DFT results

Formula, System, Method, Remark, Quadrupole coupling C_Q of ¹⁷O [MHz]
InGaZnO4 in the amorphous state, "O atom (bonded to 2 Ga and 1 Zn; 3.49 Å from the defect) at an O vacancy holding one H (charge +1; as H on metal; the missing O was bonded to 1 In and 3 Zn; nearest metals Zn at 1.8 Å, Zn at 2.0 Å, In at 2.2 Å, Zn at 2.6 Å and Ga at 3.3 Å)", HSE06 on r²SCAN geometries, such values missed their lab check; a learned potential made the glass, 5.07